Calculations on a (010) film of Sc6Au5Ag (about 7 Å thick ({110} on the underlying cubic axes), with Pd for the outermost Au) with HSE06 yield a calculated electronic band gap of 0.00 eV.

Calculations on Al5PAsSb3 [Imm2] with HSE12 yield a calculated electronic band gap of 1.78 eV.

With HSE06, we obtain for a (11-20) slab of IrCo3Ni2 [P3m1] (slab thickness = 5.1 Å) a calculated electronic band gap of 0.00 eV.

With PBEsol, we obtain for a (1 0 0) slab of IrRh2Zn [I-4m2] (slab thickness = 5.7 Å) a calculated electronic band gap of 0.00 eV.

With LDA, we obtain for a (0 1 0) slab of ruthenium monoboride [Immm] (slab thickness = 12.3 Å) a calculated electronic band gap of 0.00 eV.

With optPBE-vdW, we obtain for a sheet of VSCl [C2/m] (1 layer) (remark: doubtful: the cells may be in different spin or electronic states, so their differences needn't come from the stated change) a calculated electronic band gap of 0.36 eV.

Calculations on a (0 1 0) slab of MgCd3S3Se [Cm] (slab thickness = 10.3 Å) with r2SCAN yield a calculated electronic band gap of 2.29 eV.

With PBEsol+SOC, we obtain for the (001) surface of Ti2Fe3Pt4 [C2/m] (7.7 Å film) a calculated electronic band gap of 0.00 eV.

With HISS, we obtain for a sheet of CuC2NH2Br [P-1] (1 layer) a calculated electronic band gap of 2.31 eV.

With r2SCAN, we obtain for a (1 0 0) slab of Pb2CdS3 [Immm] (slab thickness = 4.0 Å) a calculated electronic band gap of 2.23 eV.

With r²SCAN+rVV10, we obtain for a (0 1 0) slab of AgCuNiSn [Ama2] (slab thickness = 8.9 Å) a calculated electronic band gap of 0.00 eV.

Calculations on a (11-20) slab of RuTlF6 [R-3m] (slab thickness = 15.5 Å) with HISS yield a calculated electronic band gap of 3.75 eV.

Calculations on Sc2Pd2Ag [P4/mbm] with HISS yield a calculated electronic band gap of 0.00 eV.

With PBEsol, we obtain for a (1 0 0) slab of Sc2FeAl4Ge2 [I4/mmm] (slab thickness = 6.0 Å) a calculated electronic band gap of 0.00 eV.

With HSE06, we obtain for a (11-20) slab of BaPdAs [P-6m2] (slab thickness = 6.5 Å) a calculated electronic band gap of 0.00 eV.

Calculations on the (001) surface of Co2SnGe [P21/c] (13.4 Å film) with HISS yield a calculated electronic band gap of 0.00 eV.